Within r²SCAN+rVV10, Si0.5Ge0.5(100)-(2×1), with one H on each dimer atom, after adsorbing 2.4 HF per nm² (1.23 nm² cell) (remark: a rebuilt layer, which a real surface needn't reach; one random arrangement of the alloy) is found to have a mean Bader charge before modification of surface Si bonded to 1 H of the added atoms of 0.07 e, a ⟨q_Bader⟩ after modification, surface Si coordinated by 1 added H of 0.79 e, an average bond length d_avg of unbroken back bonds to Ge and Si (pre-modification, surface Si that bonds to 1 added H) of 2.386 Å and a mean bond length of the unbroken Si–Ge and Si–Si backbonds after surface modification (surface Si bound to 1 of the added H atoms) of 2.373 Å.
gaseous GeH2(OMe) (name: dihydrido(methoxo)germanium) was studied in ωB97M-V without VV10//ωB97X-D3(BJ) (remark: not checked against measurements), where its rotationally averaged electronic polarisability in the static limit equals 7.91 Å³.
Within r²SCAN+rVV10, a surface Al atom (bonded to 6 Ni and 2 Al, and to F of the adsorbate; 0.1 Å above the adsorbate-free surface's top heavy atom) beside reacted CF2 (split into CF (on Al and Ni) and F (on Al)) on clean NiAl(110) slab (coverage 1.08 per nm²) (remark: other products may be lower) is found to have a distance from Al to its nearest bonded Ni neighbour of 2.48 Å, a d_max(Al–Ni) of 2.66 Å, a minimum bond distance r_min(Al–Al) of 2.76 Å, a maximum Al–Al bond length of 2.80 Å and an Al(surface)-F(adsorbate) bond distance of 1.89 Å.
Within DFT-r2SCAN, an O atom (bonded to 2 In and 1 Ga; 3.19 Å from the defect) at interstitial H (charge -1; as H on metal; nearest metals In at 1.9 Å, In at 2.0 Å, Ga at 3.2 Å, Ga at 3.3 Å and In at 3.3 Å) in a-In–Ga–Zn–O with cation ratio In:Ga:Zn = 2:1:1 (remark: not checked against measurements; a learned potential made the glass; usually not the lowest form at this charge; without the cell's charged background, about 0.2 eV higher per unit of positive charge; with the core hole its sign may differ) is found to have an initial-state oxygen 1s core-electron binding energy minus its mean value in the film without defects of -0.15 eV and an O 1s binding energy shift in the initial-state approximation, relative to the same atom without the defect of -0.10 eV.
a free-standing (110) film of 6 cation layers cut from tetragonal (P42/nmc) ZrO2 (indexed on a 3.6 × 3.6 × 5.2 Å cell, with 1 HCl taken up on each face per 26 Å² cell) was studied in r²SCAN+rVV10 (remark: not checked against measurements; the film left that phase as it relaxed, and what it became depends on the search; sensitive to the arrangement of H), where its absolute electrostatic potential energy difference between the vacuum regions on either side of the slab equals 0.00 eV.
SiCl3OC(CH3)(CHC(CH3)(O)) adsorbed on Si-terminated MnP-type RhSi(011) (axes b < a < c) was studied in rev-vdW-DF2 (remark: this method missed its lab check on binding energies; a lower, chelated state may have been missed), where its harmonic Gibbs free energy of adsorption at 10 Pa and 200 °C equals -0.60 eV, its harmonic Gibbs free energy of adsorption at 10 Pa and 300 °C equals -0.29 eV and its harmonic Gibbs free energy of adsorption at 10 Pa and 400 °C equals 0.02 eV.
Zr on Al's site in ZrAl in Cmcm was studied in RPBE + dilute-defect thermodynamics (remark: not checked against measurements), where its effective formation energy at 300 °C in the stoichiometric crystal equals 1.21 eV, its effective formation energy at 300 °C with 0.2 at.% excess Al equals 2.42 eV and its effective formation energy at 300 °C with 0.2 at.% excess Zr equals 0.00 eV.
the reaction (Cp)* → CHCHCHCHCH* on Rh(111) precovered with 4.0 CO per nm² (1.01 nm² cell) was studied in optB88-vdW//rev-vdW-DF2 (remark: the same calculation in rev-vdW-DF2 missed its lab check on clean surfaces' barriers), where its activation energy (E_a) relative to the adsorbed reactant state equals 1.21 eV, its reverse activation barrier from the adsorbed product equals 0.64 eV and its ΔΔE_TS (covered − clean, each vs. gas phase) equals -0.31 eV.
bulk Si (Fd-3m) containing B_Si defects at a site fraction of 1.85% (9.2×10²⁰ cm⁻³) (periodic array of neutral dopants, at the undoped r2SCAN lattice, no spin-orbit coupling) was studied in DFT-r2SCAN (remark: the same calculation in HSE06 missed its lab check), where its theoretical ΔE_g (undoped host, same hole density, jellium background) equals 0.019 eV, its hole optical mass in the jellium-doped pure host at equal carrier density equals 0.373 m0 and its unscreened free-carrier plasma energy of the dopant-free host under p-type jellium doping to the same carrier concentration equals 1.84 eV.
the reaction CH₃N(CH₂)CHC(CH₂)O* → CH₃NCHC(CH₂)O* + CH₂* on Ni-terminated δ-Ni₂Si(100) (axes b < a < c) was studied in RPBE//rev-vdW-DF2 (remark: not checked against measurements), where its reaction energy at infinite separation of the adsorbed species equals -0.08 eV.
Within binary-encounter-Bethe (BEB) theory on Hartree-Fock orbitals with an ωB97M-V threshold, gaseous Si(vinyl)4 (name: tetravinylsilane) (remark: not checked against measurements) is found to have a Maxwellian EII rate coefficient at kT_e = 2 eV of 6.2e-16 m³/s, a Maxwellian EII rate coefficient at kT_e = 3 eV of 4.9e-15 m³/s, a Maxwellian EII rate coefficient at kT_e = 5 eV of 3.1e-14 m³/s and a Maxwellian EII rate coefficient at kT_e = 10 eV of 1.6e-13 m³/s.
Within r²SCAN-D4/SMD//B3LYP-D4, the aqueous cleavage of the Si-N bond of Si(OH)3-NHSiH3 (a cluster model of silicon nitride) by H2O2 (keeping its O-O bond) (3 further explicit waters, etchant at 1 mol/L, associative path) (remark: this method missed its lab check; the change with temperature is unreliable; ωB97M-V's Si-N barriers are far below those from measured etch rates) is found to have a log10 of the per-bond transition state theory rate in s⁻¹ at 80 °C in 1 M etchant of 0.2.
H₃O⁺-assisted hydrolysis of Ga(OH)₂(H₂O)–AsH₂ (a cluster mimicking GaAs) at the Ga–As bond in water (6 further explicit waters, etchant at 1 mol/L, hydrolysis) was studied in ωB97M-V/SMD//B3LYP-D4 (remark: this method missed its lab check; includes the metal's uptake of water; the metal may hold too few waters), where its reactant complex (RC) electronic energy relative to infinitely separated reactants equals -103.6 kJ/mol, its electronic energy of the first transition state relative to the separated reactants (3 H transfers) equals -16.9 kJ/mol, its electronic energy of the intermediate relative to the separated reactants (with the bond whole and no new group other than water on the metal) equals -75.9 kJ/mol, its electronic energy of TS2 (Ga-As bond cleavage) relative to the separated reactants equals -74.8 kJ/mol and its relative electronic energy of the product complex (separated reactants set to zero) equals -75.9 kJ/mol.
Within PBE0-D3(BJ)//ωB97X-D3(BJ), gaseous TiCl(NH3)⁺ (triplet, cation of: amminechlorotitanium) (remark: the singlet is spin-contaminated, so the true gap is probably about twice this) is found to have a singlet–triplet splitting ΔE_ST (singlet minus triplet, no ZPE) of 0.41 eV.
Within RPBE//r²SCAN+rVV10, the ligand transfer F* + Hhfac → hfac* + HF, which hands hfac to a top Hf atom (originally bonded to 6 F) on amorphous-state HfF₄ (1.39 nm² cell) (remark: not checked against measurements; one site of one small amorphous model) is found to have a binding energy of the reactant on the surface before reaction (negative if bound) of 0.14 eV, a ΔE_rxn (separated reactants → adsorbed products, before desorption) of 1.44 eV and a reaction energy from the separated reactants to the separated products, in the surface's lowest form found of 0.18 eV.
The reaction Si2Cl6(g) → Si2Cl5* + Cl* (dissociative adsorption) at two bonded surface atoms (bare Si and bare Si) on (110)-oriented Si with an otherwise H-saturated surface (1.25 nm² cell) was studied in transition-state theory on r²SCAN+rVV10 (remark: this method missed its lab check on barriers), where its base-10 log of the elementary-step rate constant, in s⁻¹, from the adsorbed initial state at 800 °C equals 10.5 and its base-10 log of the elementary-step rate constant, in s⁻¹, from the adsorbed initial state at 1000 °C equals 10.7.